Simulation summary

r2SCAN ΔSCF on r2SCAN+rVV10 geometries run on CH3-functionalized a-SiO2 with 4.1 Si-CH3 sites per nm², C atom (in C11H20O2; bonded to H and 2 C) of reacted 2,2,6,6-tetramethyl-3,5-heptanedione (enol) (turned into C12H23O2 (with CH3 from the slab, on Si)), coverage 0.34 per nm² (remark: its lab check passed, but had no case like this; one small patch, and a learned potential made the glass; other products may be lower) finished: binding energy Eb of the carbon 1s level with respect to the vacuum level of the surface without adsorbates (calibrated to one measured line) = 288.46 eV
r2SCAN+rVV10 run on P-doped wurtzite GaN (4.17% anion substitution), stress-free, Ga48P2N46 cell (remark: not checked against measurements) finished: unit-cell edge length a = 3.204 Å, c-axis lattice parameter = 5.220 Å
CCSD(T)//ωB97X-D3(BJ) run on gas-phase dissociative electron attachment e⁻ + AlMe2Et → AlMe2⁻ + C2H5 (remark: not checked against measurements) finished: thermochemical threshold at 0 K = 2.32 eV
r2SCAN on HSE06 geometries run on wurtzite aluminium nitride (P6_3mc), N antisite on the Al site, charge +1, spin 1/2, about Cs symmetry, nucleus: N with 1 N at 1.45 Å and 3 Al at 1.98 to 2.09 Å, 1.45 Å from the atom with the most spin, mean of 2 alike finished: CQ(¹⁴N) = 5.97 MHz, ∫(ρ↑ − ρ↓) dV over the atom's Voronoi cell = 0.070 electrons
rev-vdW-DF2//r2SCAN+rVV10 run on bare Ru(0001), reaction [C2H5S]* + Ru(EtCp)2 → EtCp* + [C2H5S]Ru(EtCp) (Ru(EtCp)2 = bis(ethylcyclopentadienyl)ruthenium) at a full inhibitor layer of ethanethiol (bound by EtSH → C2H5S* + ½ H2; 6.3 per nm²), less one molecule per cell,, 1.57 nm² cell (remark: not checked against measurements; from a constrained structure, not a true saddle) finished: transition-state level, with the zero of energy at the separated reactants = 4.87 eV, activation barrier relative to the adsorbed state = 5.40 eV
r2SCAN run on Ni5Al3 (Cmmm), off-center O on Ni's site, the 4e Ni site, with the a axis shorter than b finished: relaxation volume in a 192-site supercell = 3.0 Å3, shortest defect–Al distance = 1.86 Å, off-center displacement of the O defect atom = 1.33 Å, QTAIM charge of the O defect atom = -1.67 e
r2SCAN+rVV10//rev-vdW-DF2 run on reaction of adsorbed cyclo[C(CH2)CHCHCHCH] with adsorbed O to adsorbed cyclo[C(CH)CHCHCHCH] and OH on Ir(111) (remark: not checked against measurements) finished: reaction energy E_rxn, non-interacting separate adsorbates = 0.83 eV
RPBE//r2SCAN+rVV10 run on clean InN (10-10), reaction Ga(CH3)3(g) → Ga(CH3)2* + CH3* (dissociative adsorption; Ga(CH3)2 goes to the N atom and CH3 to the In atom) at two bonded surface atoms (bare In and bare N), 1.61 nm² cell (remark: not checked against measurements) finished: adsorption energy before reaction (negative if bound) = -0.43 eV, E_rxn (product vs. separated reactants) = -1.30 eV
PBEsol run on tantalum(III) nitride (TaN) (Fm-3m), in tension along [110], other stresses relaxed (remark: in r2SCAN the structure is unstable, or nearly so, even before it's strained) finished: tensile stress (true) at 7.5% extension = 12.3 GPa, tensile stress (true) at 7.8% extension = 12.1 GPa, tensile stress (true) at 8.1% extension = 11.6 GPa, tensile stress (true) at 8.8% extension = 10.5 GPa, tensile stress (true) at 10% extension = 8.93 GPa
DD-PBE0 run on oxygen interstitial (O_i) in amorphous Ga-Zn oxide with Ga:Zn = 2:1, at a site where it rests at charge 0 as a peroxide ion, with O bonded to Ga at 1.94 Å, Ga at 1.96 Å, and O bonded to Ga at 1.89 Å, Zn at 2.33 Å (remark: a learned potential made the glass; not checked against measurements, and a related check on crystals missed; a single hole may be bound too weakly; one site in one model) finished: effective correlation energy U = -0.03 eV
r2SCAN on r2SCAN+rVV10 geometries run on pristine Mo(110), C atom (in CO; bonded to O, and to 3 Mo of the surface) of the adsorbed product of the step Ru(dmbd)(CO)3 → Ru(dmbd)(CO)2* + CO* (dmbd = 2,3-dimethylbutadiene), coverage 0.89 per nm² (remark: the product may have lower forms) finished: net Bader charge of the carbon atom in the ground state = 0.01 e, Bader charge of C with the core hole (hole charge included) = -0.57 e, adsorbate Bader electron gain in the core-hole state (overstates charge transfer) = 1.11
transition-state theory on rev-vdW-DF2//r2SCAN+rVV10 run on clean (100)-oriented TiN surface, reaction Mo(PhEt)2 → C16H19Mo* + H* (by C-H scission, on the surface's metal atoms; Mo(PhEt)2 = bis(ethylbenzene)molybdenum) at a full inhibitor layer of 3-hexyne (bound by hexyne → C6H9* + ½ H2; 2.8 per nm²), less one molecule per cell,, 1.78 nm² cell, gas at 10 Pa (remark: not checked against measurements; a spectator ligand has slipped on or left its metal; a structure isn't fully relaxed; an unconfirmed saddle; assumes that the H is carried off; with estimated vibrations) finished: log10 of net reaction events per site per second at 150 °C, disregarding competing reactions = -8.6, log10 of net reaction events per site per second at 250 °C, disregarding competing reactions = -7.4, log10 of net reaction events per site per second at 350 °C, disregarding competing reactions = -6.4